Computed values

r²SCAN+rVV10 predicts that the initially bare (1-102) surface of α-Al2O3 after O → 2 Br exchange at 4.1 O sites per nm² (1.22 nm² supercell) (remark: a rebuilt layer, which a real surface needn't reach) has a mean net atomic charge (Bader) of added Br with 2 Al neighbours of -0.80 e and a mean Br-Al bond distance for added Br coordinated to 2 Al of 2.517 Å.
HSE06 hybrid DFT predicts that the complex formed by substitutional Si on the Hf site and a missing O atom in HfZrO4 (HZO) in Pc (2Hf+2Zr-coordinated O site (mean 2.19 Å), net spin polarization 1 μB in the +1 charge state and 0 μB in the 0 charge state, 0 state taken in its metastable configuration) (remark: one charge is never the lowest (negative U); the host also self-traps holes; such energies were too low in their lab check) has a vertical luminescence energy for valence-band hole capture, initial defect charge 0 of 3.31 eV and an E_abs for hole photoemission to the valence band from q = +1 (vertical) of 5.05 eV.